First-principles data

dicalcium silicate (001) [#15], 8.9-Å-thick slab
functional: MVS
CBM depth below vacuum: 1.80 eV